First-principles data

Crystal  Symmetry  Case  Functional  Result
In4LaY  F-43m  -  LDA  density of states N(E) averaged over approximately EF ± 0.2 eV 0.566 states/eV per atom
Ta2ZnC  R-3m  -  vdW-DF  density of states N(E) averaged over approximately EF ± 0.2 eV 0.306 states/eV per atom; Fermi-surface average of vF 3.642 10⁵ m/s
TiAu4  I4/m  -  PBEsol  density of states N(E) averaged over approximately EF ± 0.2 eV 0.685 states/eV per atom
Y2Ni2Ga  Immm  +1.5% biaxial strain in the (001) plane  LDA  density of states N(E) averaged over approximately EF ± 0.2 eV 0.665 states/eV per atom; elastic strain energy 3.873 meV per atom; ⟨σ∥⟩ (tension positive) 2.428 GPa
Sc3HfN4  Cmmm  -  revTPSS  density of states N(E) averaged over approximately EF ± 0.2 eV 0.141 states/eV per atom
Mo6B3C  Amm2  -0.5% biaxial strain parallel to (001)  OFR2  density of states N(E) averaged over approximately EF ± 0.2 eV 0.511 states/eV per atom; elastic strain energy 0.746 meV per atom; ⟨σ∥⟩ (tension positive) -2.046 GPa
Y2PdAg  P4/mmm  -  HSE06  density of states N(E) averaged over approximately EF ± 0.2 eV 0.567 states/eV per atom
ordered AlGe0.5Si0.5  Cm  -  HSE06  density of states N(E) averaged over approximately EF ± 0.2 eV 0.366 states/eV per atom